| Crystal | Space group | Case | Theory | Bond length r(H–Si) in the defect centre [Å] | Bond length r(F–H) in the defect centre [Å] | net integrated spin magnetization [μ_B] |
|---|---|---|---|---|---|---|
| ZrSiO4 | I41/amd | F on O's site next to interstitial H, charge 0, C1 symmetry | r²SCAN | 1.455 | 2.030 | 0 |